crystal	symmetry	theory	result
Zn2InTeO6	C2/c	r2SCAN meta-GGA	hole mass 11° off the a-axis 1.8 mₑ; hole effective mass along [010] 4.4 mₑ; hole effective mass at 11° from the normal to the ab plane 8.7 mₑ
Sc4MgRh2Pd	R-3m	r2SCAN meta-GGA	volume-normalized absorption cross section of a small nanosphere in water (400–700 nm) 19 μm²/μm³; volume-normalized absorption cross section of a small nanosphere in water (700–1350 nm) 8.2 μm²/μm³
Fr2TlPdF6	Fm-3m	r2SCAN meta-GGA	m*_DOS (electrons) 2.8 mₑ; effective density of states at the conduction band edge at 300 K 1.2e+20 cm^-3; separation between the lowest conduction band and the next one of the same spin 0.49 eV; mh* 1.1 mₑ; mh* (DOS) 1.6 mₑ; NV (300 K) 5e+19 cm^-3
Y2BiGaS6	P21/m	r2SCAN+rVV10	electron effective mass me* along the b direction 0.28 mₑ; electron effective mass along a direction 9° from [001] 2.1 mₑ; electron effective mass m* along a direction tilted 9° from the reciprocal axis a* 8.5 mₑ